Computed values

lanthanum hexaboride in Pm-3m, cubic, at p = 6 GPa
functional: r²SCAN
density of states within about 0.2 eV of the Fermi level: 0.118 states/eV per atom

CoPdSi2 in Pmc21
functional: GGA-PBEsol
density of states within about 0.2 eV of the Fermi level: 0.283 states/eV per atom

Sn2GeAl5 in P3m1, trigonal
functional: GGA-PBEsol
density of states within about 0.2 eV of the Fermi level: 0.464 states/eV per atom

V2CN in P4/mmm, -2.4% biaxial strain in the (110) plane
functional: GGA-PBEsol
density of states within about 0.2 eV of the Fermi level: 0.630 states/eV per atom
mean Fermi velocity: 4.718 10⁵ m/s